First-principles data

compound	system	method	remark	σ over samples of min E_f + Em (long-range), charge +1 [eV]
interstitial H in a-InGaZnO4 at a reduced density of 5.53 g/cm³	EF at the CBM, referenced to ½H2	HSE06 (relaxed in HSE06)	a learned potential made the glass; the activation energy is too high, to judge by measurements	0.08
H interstitial in an amorphous In-W mixed oxide (In:W = 14:1 by moles of metal)	EF at the CBM, referenced to ½H2	r2SCAN	a learned potential made the glass; the activation energy is too high, to judge by measurements on In-Ga-Zn oxides	0.11